Within WC, hexagonal ordered Hg0.5Zn0.5S (P6_3mc, No. 186) is found to have a lowest optical phonon at the zone centre (negative if imaginary) of 19.63 cm⁻¹.
trigonal InAl2Sb3 (P3m1, No. 156) (+0.5% [0001] uniaxial strain) was studied in SevenNet-l3i5 (machine-learned potential), where its lowest optical phonon at the zone centre (negative if imaginary) equals 32.12 cm⁻¹.
GaAl2As2Sb (P3m1) was studied in r2SCAN meta-GGA, where its lowest optical phonon at the zone centre (negative if imaginary) equals 53.89 cm⁻¹.
rhombohedral ordered Ga0.5Al0.5P (R3m, No. 160) was studied in MACE-MPA-0 (machine-learned potential), where its lowest optical phonon at the zone centre (negative if imaginary) equals 93.87 cm⁻¹.
Within PET-OMAD-S (machine-learned potential), Cs2AuInBr6 (Fm-3m) (on the lattice of Rb2AuInBr6) is found to have a lowest optical phonon at the zone centre (negative if imaginary) of 21.71 cm⁻¹.
Within PET-MAD-S 1.6 (machine-learned potential), rhombohedral ordered InTe0.5S0.5 (R-3m, No. 166) is found to have a lowest optical phonon at the zone centre (negative if imaginary) of 60.78 cm⁻¹.
tetragonal MgLu2TiO6 (P4/mmm, No. 123) was studied in SevenNet-l3i5 (machine-learned potential), where its lowest optical phonon at the zone centre (negative if imaginary) equals -209.2 cm⁻¹.
rhombohedral ordered Sn0.5Ge0.5Te (R-3m, No. 166) was studied in MACE-MPA-0 (machine-learned potential), where its lowest optical phonon at the zone centre (negative if imaginary) equals -33.42 cm⁻¹.
Within DFT (PBE), Pt2ZnAg (P4/mmm) (-1% biaxial strain in the (001) plane) is found to have a lowest optical phonon at the zone centre (negative if imaginary) of 99.56 cm⁻¹.
rhombohedral Al2PN (R3m, No. 160) was studied in PET-OMat-S (machine-learned potential), where its lowest optical phonon at the zone centre (negative if imaginary) equals 156.6 cm⁻¹.
Within GFN1-xTB (tight binding), orthorhombic ordered Si0.5Ge0.5 (Imm2, No. 44) ((001) biaxial strain, ε = -1%) is found to have a lowest optical phonon at the zone centre (negative if imaginary) of 52.15 cm⁻¹.
Within DFT (PBE), tetragonal Sr2HfSnO6 (I4/m, No. 87) is found to have a lowest optical phonon at the zone centre (negative if imaginary) of -80.04 cm⁻¹.
tetragonal ordered Mg0.5Zn0.5O (P4/mmm, No. 123) (+3% [110] uniaxial strain) was studied in DFT (PBEsol), where its lowest optical phonon at the zone centre (negative if imaginary) equals 145.1 cm⁻¹ and its mean electronic relative permittivity equals 4.304.
Within MACE-MPA-0 (machine-learned potential), orthorhombic Pb2BiNbO6 (Pmm2, No. 25) is found to have a lowest optical phonon at the zone centre (negative if imaginary) of -118.5 cm⁻¹.
Within DFT (PBE), cubic ordered K2Se0.25S0.75 (Pm-3m, No. 221) is found to have a lowest optical phonon at the zone centre (negative if imaginary) of 64.64 cm⁻¹.
tetragonal SrAl4 (I4/mmm, No. 139) ((100) biaxial strain, ε = +1.6%) was studied in DFT-LDA, where its lowest optical phonon at the zone centre (negative if imaginary) equals 60.74 cm⁻¹.
cubic LaYAl2O6 (Fm-3m, No. 225) was studied in MACE-MPA-0 (machine-learned potential), where its lowest optical phonon at the zone centre (negative if imaginary) equals -224.7 cm⁻¹.
A nanosheet of GaSe (uniaxial strain of +1% parallel to the shortest primitive vector) was studied in PET-MAD-S 1.6 (machine-learned potential), where its lowest optical phonon at the zone centre (negative if imaginary) equals 53.93 cm⁻¹.
Within DFT (PBEsol), rutile-type ZrO2 (P42/mnm) is found to have a lowest optical phonon at the zone centre (negative if imaginary) of 114.5 cm⁻¹.
Within DFT-LDA, a nanosheet of Bi2Se2Te is found to have a lowest optical phonon at the zone centre (negative if imaginary) of 43.77 cm⁻¹.
rhombohedral GaP (R-3m, No. 166) ((0001)-plane biaxial strain: +1.5%, cell clamped out of plane) was studied in DFT (PBEsol), where its lowest optical phonon at the zone centre (negative if imaginary) equals 68.79 cm⁻¹.
orthorhombic AlGa2P2As (Imm2, No. 44) was studied in DFT (PBE), where its lowest optical phonon at the zone centre (negative if imaginary) equals 84.14 cm⁻¹.
Within MACE-MPA-0 (machine-learned potential), monoclinic Ni2CdZnO4 (Cm, No. 8) (remark: not the ground state; doubtful: it relaxed to a cell whose proportions differ from the given one's by over 8%) is found to have a lowest optical phonon at the zone centre (negative if imaginary) of 75.60 cm⁻¹.
Within DFT (PBE), tetragonal Ba2ZrNbO6 (P4/mmm, No. 123) is found to have a lowest optical phonon at the zone centre (negative if imaginary) of 79.16 cm⁻¹.
Within r²SCAN+rVV10, tetragonal HfSiTe (P4/nmm, No. 129) is found to have a lowest optical phonon at the zone centre (negative if imaginary) of 65.36 cm⁻¹.
Within GFN1-xTB (tight binding), SnGe3 (P-4m2) (+2% biaxial strain in the (100) plane, other dimensions held) is found to have a lowest optical phonon at the zone centre (negative if imaginary) of 57.47 cm⁻¹.
hexagonal CaCuP (P6_3/mmc, No. 194) (-3% [0001] uniaxial strain) was studied in PET-OMAD-S (machine-learned potential), where its lowest optical phonon at the zone centre (negative if imaginary) equals 107.3 cm⁻¹.
Within PBE+D3(BJ), cubic Ba2AgSb (Fm-3m, No. 225) ((110) biaxial strain, ε = +1%) is found to have a lowest optical phonon at the zone centre (negative if imaginary) of 56.71 cm⁻¹.
trigonal HfSnS2Se2 (P3m1, No. 156) (at 1 GPa) was studied in optB88-vdW, where its lowest optical phonon at the zone centre (negative if imaginary) equals 30.45 cm⁻¹.
Within optB88-vdW, trigonal YScAlN3 (P3m1, No. 156) is found to have a lowest optical phonon at the zone centre (negative if imaginary) of 139.6 cm⁻¹.
Within DFT (PBEsol), pyrochlore Lu2Zr2O7 (Fd-3m) is found to have a lowest optical phonon at the zone centre (negative if imaginary) of 15.67 cm⁻¹, a mean electronic relative permittivity of 4.933, a long-wavelength refractive index (mean over directions) of 2.221 and a birefringence (extraordinary less ordinary index) of 0.000.
Within PET-OMAD-S (machine-learned potential), orthorhombic Cd7HgSe6Te2 (Amm2, No. 38) is found to have a lowest optical phonon at the zone centre (negative if imaginary) of 23.07 cm⁻¹.